DFT results

| Formula | Symmetry | Functional | Remark | Result |
|---|---|---|---|---|
| Pnnm PtGe2(110) on P2/c MgWO4(110) | - | r²SCAN+rVV10 | - | closest atomic contact across the interface 1.89 Å; interface dipole barrier -0.777 eV |
| CaAg (010) [Cmcm] contact to Ba$_{2}$ZnAs$_{2}$ (010) [Ibam] | - | r²SCAN+rVV10 with HSE06 band edges | this method failed a lab check: a barrier's change between two metals on one substrate | n-type barrier height 0.0499 eV; p-type barrier height 1.07 eV |
| Pm-3m YPd3(100) on I-4 ZnAl2Se4(001) | - | r²SCAN+rVV10 with HSE06 band edges | this method failed a lab check: a barrier's change between two metals on one substrate | n-type barrier height 1.71 eV; p-type barrier height 1.52 eV |
| P6/mmm TaB2(10-11) on Fm-3m SrCl2(111) | - | r²SCAN+rVV10 | this method failed a lab check: work of separation | ideal work of separation (W$_{sep}$) 0.596 J/m² |
| P (010) [Cmce] on CaB$_{2}$O$_{4}$ (101) [Pbcn] | - | r²SCAN+rVV10 with HSE06 band edges | - | barrier height for holes going from the film to the substrate 3.77 eV; barrier height for electrons going from the substrate to the film -3.06 eV |
| Nb$_{3}$AsTe$_{3}$ | P6$_{3}$/m, no. 176 | DFT (r2SCAN) | - | cell volume per atom 24.4 A^3/atom |
| Fm-3m Mg2Ge(110) on Pnma BeAl2O4(010) | - | r²SCAN+rVV10 with HSE06 band edges | - | barrier height for holes going from the film to the substrate 5.08 eV; barrier height for electrons going from the substrate to the film -2.90 eV |
| Zr (10$\bar{1}$1) [P6$_{3}$/mmc] on a HoRh (110) [Pm$\bar{3}$m] substrate | - | r²SCAN+rVV10 | - | ideal work of separation (W$_{sep}$) 3.07 J/m²; closest atomic contact across the interface 2.54 Å; contact potential difference -0.0134 eV |